compound; symmetry; case; theory; remark; result
Ba2Zn4Ga3Si; P-4m2; -; DFT-HSE06; -; DOS within ~0.4 eV of E_F 0.387 states/eV per atom
cubic hafnium(IV) nitride; I-43d; substitutional La on the Hf site (La_Hf), 1 out of 12; DFT-HSE06; -; substitutional energy 4.12 eV
Hf1 S2 Sn1 Te2; P2/m; sheet, 1-layer-thick film; SOGGA; doubtful; WF 5.34 eV
disilver trioxide; Fdd2; substitutional Ir on the Ag site (Ir_Ag), 1 out of 12; DFT-r2SCAN; -; "lattice parameter a 10.77 Å; lattice parameter b 13.17 Å; unit-cell edge length c 3.498 Å; ⟨d_NN⟩ (dopant site, 4-fold coordination) 1.884 Å; change in cell volume per atom -1.121 %"
copper cobalt tin selenide; I-42m; substitutional Ge on the Sn site (Ge_Sn), 1 out of 4; DFT-r2SCAN; -; substitutional energy 0.36 eV
Si2SO3; C2; -; DFT-PBEsol; -; θ_D from the mean sound velocity 454.0 K
Be1 Te3 Zn2; P3m1; (11-20) surface plane, 8.4 Å thick film; DFT-r2SCAN; -; surface energy γ 0.31 J/m²
Cu2 Pd1 Sn4; R-3m; (10-11) surface plane, 11.0 Å thick film; DFT (LDA); -; WF 4.34 eV
Ca2GeS4; Fddd; (001) surface, 3.8 Å film; DFT-PBEsol; -; valence band maximum below the vacuum level 5.96 eV
Ge2 Pd3 Si1 Ti3; P-62m; -; LAK; doubtful: it includes the strain energy of another functional's geometry; enthalpy of mixing ΔH_mix from the P-62m end members TiPdGe and TiPdSi -5.972 meV/atom
BeZn4S5; R3m; Ga substituting for Zn (site 1 of 4), 1 in 12; PBEsol+D3; doubtful: the moment doesn't fit the electron count, so bands are partly filled on this k-mesh; "net magnetic moment of the simulation cell (spin only) 0.875 μ_B; maximum site-projected spin moment 0.203 μ_B"
K2NiF4-type barium orthostannate; -; substitutional Sr on the Ba site (Sr_Ba), 1 out of 10; PET-OMat-S (machine-learned potential); -; substitutional energy -0.04 eV
potassium calcium bromide; R-3; (10-11) surface plane, 12.5 Å thick film; DFT-r2SCAN; -; valence band maximum below the vacuum level 6.39 eV
Bi2 Cs1 Rb1 S4; C2; (100) surface plane, 15.7 Å thick film; DFT (LDA); -; CBM depth below vacuum 2.84 eV
Cu1 Si1 Y1; P-6m2; (11-20) surface plane, 12.2 Å thick film; DFT-HSE06; -; DOS within ~0.2 eV of E_F 0.405 states/eV per atom
MgAl2GeN4; I-42m; (100) surface, 11.3 Å film; N12-SX; -; valence band maximum below the vacuum level 6.54 eV